## BrGeH3 (space group Cmc21, No. 36)
r2SCAN+D3(BJ) results
enthalpy of formation: -0.19 eV/atom

## CeRu2BP (space group Cmcm)
hybrid DFT (HSE06) results
enthalpy of formation: -0.85 eV/atom

## ordered Hg0.75Zn0.25Te (space group Pc, No. 7)
DFT (r2SCAN) results
enthalpy of formation: -0.28 eV/atom

## HfMnSb2 (space group P-3m1, No. 164)
PET-OMat-S (machine-learned potential) results
enthalpy of formation: -0.25 eV/atom

## Ga2NiRh3 (space group P-3m1, No. 164)
DFT (r2SCAN) results
enthalpy of formation: -0.54 eV/atom

## Al3In4P4Sb3 (space group R3m, No. 160)
DFT (r2SCAN) results
enthalpy of formation: -0.33 eV/atom

## NY5 (space group R-3m, No. 166)
PET-OMAD-S (machine-learned potential) results
enthalpy of formation: -0.59 eV/atom

## Os4Pd5 (space group I4/mmm)
PET-OMat-S (machine-learned potential) results
enthalpy of formation: 0.17 eV/atom

## CGe3Si3Ta (space group P3m1, No. 156)
DFT (PBEsol) results
enthalpy of formation: 0.20 eV/atom

## Al2SnO5 (space group Pnnm)
DFT (r2SCAN) results
enthalpy of formation: -2.59 eV/atom

## Co2MnNiRu4 (space group Amm2, No. 38)
r2SCAN+rVV10 results
remark: doubtful: it includes the strain energy of another functional's geometry
enthalpy of formation: 0.13 eV/atom

## MoN2Ru3 (space group P3m1, No. 156)
MS1 results
enthalpy of formation: 0.48 eV/atom

## CuLiMgSSnTe3 (space group P1, No. 1)
hybrid DFT (HSE06) results
enthalpy of formation: -0.68 eV/atom

## K5AuCl4 (space group C2/m)
PET-OMAD-S+D3(BJ) (machine-learned potential) results
enthalpy of formation: -1.66 eV/atom

## AsLa3OS2 (space group C2/m, No. 12)
DFT (PBEsol) results
enthalpy of formation: -2.25 eV/atom

## Ga2In2STe3 (space group P3m1, No. 156)
DFT-LDA results
remark: doubtful: it includes the strain energy of another functional's geometry
enthalpy of formation: -0.35 eV/atom